Within DFT-PBEsol, v_{Ta}^{0} in tetragonal TiTaAl4 (I-4m2, tetragonal) (supercell of 24 atoms) is found to have a density of states within about 0.4 eV of the Fermi level of 0.438 states/eV per atom.